## trigonal C₆Si₃Ti₂V in P3m1, No. 156, [112̄0] axis strained uniaxially by +2%
r2SCAN results
reflectivity at 589 nm: 36.00 %
n at 589 nm: 3.850
extinction coefficient k at 589 nm: 0.735
n at 193 nm: 1.752
extinction coefficient k at 193 nm: 1.829

## monoclinic Ag₂BrClI₄ in Pm, No. 6
r2SCAN results
D_calc: 4.843 g/cm^3
average nearest-neighbor distance: 2.701 Å
length of lattice vector a: 4.366 Å
lattice constant b: 12.67 Å
c: 5.349 Å
conventional-cell β: 103.7 °

## rhombohedral AlBP₂ in R3m, No. 160
PBEsol results
volume per atom: 15.8 Å³/atom

## orthorhombic Ag₃La₄Rh in Pmm2, No. 25
BEEF-vdW results
volume per atom: 28.5 Å³/atom

## trigonal MoN₆W₅ in P3m1, No. 156
MACE-MPA-0 (machine-learned potential) results
remark: without LO-TO splitting
maximum zone-center phonon frequency (no LO-TO splitting): 529 cm^-1

## tetragonal AlLiSe₂ in I4̄2d, No. 122, [100] axis strained uniaxially by -2.4%
SCAN results
hole effective mass (harmonic mean over directions): 0.631 m_0

## tetragonal Fe₅Ga₇ in I4mm, No. 107
MS-PBEl results
electronic density of states near the Fermi level (within about 0.4 eV): 0.553 states/eV per atom
spin polarization P close to the Fermi level: -36.35 %
maximum site-projected spin moment: 2.217 Bohr magnetons

## tetragonal Ba₂CuIrO₆ in I4/m, No. 87
HSE06 results
remark: doubtful
maximum site-projected spin moment: 1.538 Bohr magnetons